First-principles data

| Crystal | Symmetry | Case | Theory | Remark | Result |
|---|---|---|---|---|---|
| tetragonal CaNi2Ga2 | #139 | neutral missing calcium atom, 25-site supercell | r2SCAN meta-GGA | - | density of states N(E) averaged over approximately EF ± 0.4 eV 0.581 states/eV per atom |
| cubic LiZrRhPb | #216 | neutral missing zirconium atom, 32-site supercell | r2SCAN+rVV10 | - | calculated maximum bandgap in the neighbourhood of the Fermi energy 0.914 eV; calculated energy gap between occupied and unoccupied states 0.000 eV |
| monoclinic PtSSe | #12 | sheet, 2L | rVV10 | - | ionization potential 5.50 eV |
| rhombohedral Al7As6Sb | #160 | neutral missing aluminum atom (site 2 of 7), relative to the pure elements, supercell of 42 atoms | MACE-MPA-0 (machine-learned potential) | - | formation energy E_f 2.31 eV |
| orthorhombic Co2WGe2 | #69 | - | r2SCAN meta-GGA | - | Debye temperature from elastic constants 301.0 K |
| monoclinic KAs2 | #12 | strontium-on-potassium substitution, substituted fraction x = 1/12 | HSE06 hybrid DFT | doubtful: it includes the strain energy of another functional's geometry | substitution energy 0.14 eV |
| tetragonal Sc2ZrZn | #123 | neutral missing zinc atom, 32-site supercell | DFT-LDA | - | density of states N(E) averaged over approximately EF ± 0.4 eV 1.155 states/eV per atom |
| monoclinic Hg2Zn3Te5 | #8 | - | HSE06 hybrid DFT | - | cell length a 14.78 Å; unit-cell edge length b 4.457 Å; c 10.93 Å; mass density 6.541 g cm⁻³; mean nearest-neighbour distance 2.695 Å; β (conventional cell) 119.4 deg |
| monoclinic Y6CoNiTe2 | #6 | - | AM05 | doubtful: it includes the strain energy of another functional's geometry | E_form -0.68 eV atom⁻¹ |
| MnO2 | I4/m | (110) surface, 6.9 Å film | HISS | not the ground state | magnetic moment 1.00 Bohr magnetons per atom |
| orthorhombic Ca2Ir4InGe3 | #21 | copper-on-germanium substitution (5-fold site), substituted fraction x = 1/9 | r2SCAN+SOC | - | density of states N(E) averaged over approximately EF ± 0.4 eV 0.409 states/eV per atom |
| monoclinic Ag2SiTe3 | #14 | - | EV93 | doubtful | mh* (harmonic average over directions) 0.622 m_0 |